According to B3LYP-D4/C-PCM, the second transition state for cleavage of the Si–O bond in the SiGe cluster model Si(GeH<sub>3</sub>)<sub>3</sub>-OH by HF<sub>2</sub>⁻ in water (3 further explicit waters, etchant at 1 mol/L, associative path; at this point: Si-O breaks and H transfer) has a silicon–oxygen separation along the bond to the leaving group of 2.001 angstrom and an abs(ν<sub>imag</sub>) of 123 cm⁻¹.
According to r2SCAN, scandium trialuminide (space group Pm-3m) (L1_2 phase, under uniaxial tensile stress along [211]) (remark: past the first instability in r2SCAN) has a transverse strain along [01-1] at 17.5% tensile strain of -1.6 %, a transverse strain along [01-1] at 20% tensile strain of -1.8 %, a transverse strain along [01-1] at 22.5% tensile strain of -1.9 %, a transverse strain along [01-1] at 25% tensile strain of -2.0 % and a transverse strain along [01-1] at 27.5% tensile strain of -2.3 %.
At the LAK ΔSCF on r²SCAN geometries level, an O atom (neighbours In at 2.11 Å (which has 5 O), In at 2.25 Å (6 O), In at 2.30 Å (5 O), In at 2.34 Å (6 O); 2.25 Å from the defect) at an O vacancy (charge +2; the missing O was bonded to 4 In; nearest metals In at 2.3 Å, In at 2.7 Å, In at 2.7 Å, In at 2.8 Å and In at 3.4 Å) in a-InZnO (In:Zn = 5:1) (remark: not checked against measurements; a learned potential made the glass; without the cell's charged background, about 0.2 eV higher per unit of positive charge) shows an E<sub>B</sub>(O 1s) − ⟨E<sub>B</sub>(O 1s, defect-free film)⟩ of 0.97 eV.
According to r²SCAN+rVV10, P on Se's site in free-standing monolayer WSe2 (2H) under 2% biaxial compression (remark: depends on the cell's size; a carrier spreads over the cell; a lower bound, as the guest's own compounds aren't counted; not checked against measurements) has a formation energy for q = 0, W-rich, with μ_P set by black P of 0.68 eV and a formation energy for q = 0, Se-rich, with μ_P set by black P of 1.47 eV.
According to r²SCAN+rVV10, antipolar orthorhombic (Pbca) ZrO2 with Sr on 6.25% of the cation sites and Nb on 12.5% of the cation sites (stress-free, one quasi-random Zr26Nb4Sr2O64 cell) has a volume per cation of 33.90 Å^3.
At the HSE06 ΔSCF level, an O atom (bonded to 3 Al at 1.77 to 1.81 Å; 4.1 Å from the defect's centre; 4.4 Å into the amorphous Al2O3 from the interface at the C face (000-1) of 4H-SiC) at an O vacancy (charge +2; 2.1 Å into the amorphous Al2O3 from the interface at the C face (000-1) of 4H-SiC) in a stack of Al<sub>2</sub>O<sub>3</sub>-covered 4H-SiC(0001) (remark: atoms' shifts narrowly missed their lab check; one small model of the interface; includes a wider rearrangement of the stack) shows an O 1s XPS peak shift toward higher binding energy from the average position inside the amorphous Al<sub>2</sub>O<sub>3</sub> before the defect is introduced of 1.07 eV.
According to rev-vdW-DF2, the band of the N-C stretch of CH2 bonded to two Mo and N (mixed with the N-C stretch of CH3 bonded to N; one mode per cell) at the reacting site after the step NMe2* → MeN=CH2* + H* (earlier: NMe2 is adsorbed alone) on bare molybdenum (110) substrate (simulation cell of 1.1 nm²) (remark: not checked against measurements; the product may have lower forms) has an I<sub>IR</sub> per cell (E ⊥ surface) of 2.6 km/mol.
At the r²SCAN+rVV10 level, (Zn, Ti) co-doped layered hexagonal AlN with 8.33% Zn and 8.33% Ti on the cation sites, layers held flat (epitaxially strained to the (0001) plane of the wurtzite phase at -3% biaxial strain, single Al<sub>40</sub>Zn<sub>4</sub>Ti<sub>4</sub>N<sub>48</sub> SQS) (remark: not checked against measurements) shows an energy difference from the wurtzite film, E − E<sub>film</sub>(wurtzite) of 598.1 meV per formula unit.
At the r²SCAN+rVV10 level, the band of the C-C stretch of CH bonded to two C and Cu (mixed with the C-C stretch of CH bonded to two C; the lower in wavenumber of 2 such; one mode per cell) at the reacting site after the step RuCp2 → Ru(C5H5)* + C5H5* on bare copper (111) substrate (simulation cell of 0.9 nm²) (remark: not checked against measurements; the product may have lower forms) shows an I<sub>IR</sub> per cell (E ⊥ surface) of 0.0 km/mol.
According to PBEsol on HSE06 geometries, the complex formed by Ti on the Al site and Li on the Al site in aluminium nitride (charge +1, spin 1, about C1 symmetry, nucleus: N with 3 Al at 1.89 to 1.92 Å and 1 Li at 2.16 Å, with the most spin) (remark: the ground state is unsure) has a ¹⁴N isotropic hyperfine coupling constant of 6.52 MHz, a ¹⁴N anisotropic hyperfine constant b (A∥ = a + 2b) of 13.2 MHz, a ¹⁴N nuclear quadrupole coupling constant of 4.10 MHz and a net spin within the atom's Voronoi cell of 0.581 electrons.
At the LDA level, an SnS-type monolayer of SiSe (uniform polarization reversal at fixed lattice) (remark: not checked against measurements; the gap closes away from the polar form, so it's sensitive to the k-mesh) shows an activation barrier for polarization switching of 43.84 meV per 4-atom cell.
At the r²SCAN on HSE06 geometries level, Tc on the Ti site in rutile (titanium(IV) oxide) (charge -1, spin 1, about D2h symmetry, nucleus: Ti with 6 O at 1.92 to 1.98 Å, 3.6 Å from the atom with the most spin, mean of 4 alike) (remark: hardly checked against measurements for such a metal; much of the isotropic part may be the PAW potential's error; the orbital term is left out, and may be large; in a test radical the isotropic part was over 25% off the all-electron value) shows a ⁴⁷Ti isotropic hyperfine coupling constant of 0.08 MHz.
According to RPBE on rescaled r²SCAN geometries, Al<sub>3</sub>Ru<sub>2</sub> (space group I4/mmm) (remark: not checked against measurements) has a bulk ballistic conductance per unit area along [1-1-1] at 300 K of 0.322 ×10¹⁵ S/m².
According to HSE06 on r²SCAN geometries, an O atom (bonded to 2 In and 1 Ga; 2.97 Å from the defect) at interstitial H (charge -1; as a hydroxyl; nearest metals Ga at 2.4 Å, Ga at 2.5 Å, In at 3.1 Å, Ga at 3.3 Å and Ga at 3.3 Å) in amorphous In-Ga-Zn-O (In:Ga:Zn = 1:2:1) (remark: such values missed their lab check; a learned potential made the glass; metals trap two of the electrons, and in HSE06 such forms are almost never as stable as charge +1; includes a lasting rearrangement of the glass) has a ¹⁷O quadrupole coupling constant (C_Q) of 5.61 MHz.
At the r2SCAN level, Pt on the Si site in 4H-carborundum (4H polytype, charge +2, on the Si site with 4 C at 1.89 to 1.90 Å, atom: Pt with 4 C at 2.00 to 2.03 Å, part of the defect) shows a Pt Bader charge q (ground state) of 0.41 e.
According to optB88-vdW//rev-vdW-DF2, the overall deposition reaction WF6(g) + 2 (CH3)2NNH2(g) → W(s) + 2 CH3NCH2(g) + N2(g) + 6 HF(g) (remark: this method missed its lab check, putting depositions too far uphill) has a reaction energy (electronic) of 4.13 eV, a free energy of reaction, ΔG<sub>r</sub>, at 200 °C and a partial pressure of 1 bar for each gas of -0.55 eV, a free energy of reaction, ΔG<sub>r</sub>, at 300 °C and a partial pressure of 1 bar for each gas of -1.43 eV and a free energy of reaction, ΔG<sub>r</sub>, at 400 °C and a partial pressure of 1 bar for each gas of -2.32 eV.
At the r²SCAN+rVV10 level, the 6-cation-layer rutile (P42/mnm) TiO<sub>2</sub>(110) slab in vacuum (bare 2×1 supercell of 38 Å² with 1 Hf substituting for Ti, dopants at mid-film) (remark: not checked against measurements) shows a solution energy (taking up monoclinic HfO2 and giving off rutile TiO2) of 0.586 eV per Hf and an unsigned change in vacuum-level step relative to the undoped film of 0.22 eV.
According to RPBE//r²SCAN+rVV10, the reaction O(g) → O(surface) on O-covered Au(111) at a coverage of 13.7 O atoms/nm², starting from the clean surface (cell area 0.87 nm²) (remark: r2SCAN+rVV10 missed its lab check; a rebuilt layer, which a real surface needn't reach) has an average reaction energy from zero to this coverage of -2.62 eV.
At the r2SCAN level, a Zn atom (neighbours O at 1.95, 1.96 and 2.03 Å; H at 1.68 Å; nearest metal Zn at 2.98 Å; 1.68 Å from the defect) at an O vacancy holding one H (charge +1; as H on metal; the missing O was bonded to 2 In and 2 Zn; nearest metals Zn at 1.9 Å, In at 2.2 Å, In at 2.4 Å, Zn at 2.7 Å and Zn at 3.6 Å) in a-InZnO (In:Zn = 1:5) (remark: such values missed their lab check; a learned potential made the glass) shows a ⁶⁷Zn quadrupolar coupling constant C_Q of 13.1 MHz and an EFG asymmetry parameter η of 0.63.
At the r²SCAN on HSE06 geometries level, the complex formed by a monovacancy and a substitutional P atom in germanium (at the measured lattice, charge -2, spin 1/2, about Cs symmetry, nucleus: Ge with 4 Ge at 2.46 to 2.53 Å, 2.53 Å from the atom with the most spin, mean of 2 alike) (remark: probably depends on the cell's size; sensitive to the k-mesh) shows a net spin within the atom's Voronoi cell of 0.066 electrons.
According to r²SCAN on HSE06 geometries, the complex formed by a F interstitial defect and Nb on the Hf site in monoclinic hafnium(IV) oxide (space group P2<sub>1</sub>/c) (charge -1, spin 1/2, about C1 symmetry, nucleus: O with 2 Hf at 2.04 to 2.05 Å and 1 Nb at 2.09 Å, 2.09 Å from the atom with the most spin) (remark: in a test radical the isotropic part was over 25% off the all-electron value) has a Fermi contact hyperfine coupling a<sub>iso</sub> of ¹⁷O of -1.84 MHz and an anisotropic ¹⁷O hyperfine coupling constant b (A∥ = a + 2b) of -3.54 MHz.
At the rev-vdW-DF2//r²SCAN+rVV10 level, the reaction O-Zr(NEtMe)3* + H2O + H2O → O-Zr(NEtMe)2(OH)* + HNEtMe + H2O (co-reactant's ligand exchange; following O-H* + Zr(NEtMe)4 → O-Zr(NEtMe)3* + HNEtMe; the grafted Zr is bonded to one O and one OH of the surface) on α-cristobalite SiO2(101) with 4.9 single silanols per nm² (1.63 nm² cell) (remark: not checked against measurements; other bonds change too) shows an E<sub>rxn</sub> (non-interacting reactants to non-interacting products) of -1.51 eV, a ΔE<sub>rxn</sub> from separated reactants to products still adsorbed on the surface of -2.04 eV and a product desorption energy, both gaseous products of 0.53 eV.
According to PBEsol, Y solute substituting for Ta at the 71° mixed dislocation with Burgers vector 1/2⟨111⟩ in elemental tantalum (space group Im-3m) (dislocation with b = 1/2⟨111⟩ lying along ⟨111⟩ in the (110) slip plane, defect–image distance 8.5 Å along the line) has a shortest interatomic distance to Y at the core of 2.93 angstrom, a q_Löwdin(Y) at the dislocation core of -0.21 e, a core-centre distance of the minimum-energy site of 2.3 angstrom and an excess Voronoi volume of the lowest-energy site, evaluated in the undecorated dislocation core of 9.8 %.
At the PBE0-D3(BJ) on r²SCAN+rVV10 geometries level, one H2 molecule in WO<sub>3</sub> with an amorphous structure (at the bottleneck of one simulation cell, centered 3.05 Å from the nearest atom of the unperturbed glass, shortest guest–host contact H···O 3.07 Å) (remark: not checked against measurements; a learned potential made the glass; its cells are open ones, with large voids; a lower path may be missing; a structure isn't fully relaxed; the top is approximate, as no saddle converged) shows a diffusion barrier (highest point on the lowest-barrier path through the glass, relative to the lowest-energy site) of 0.06 eV.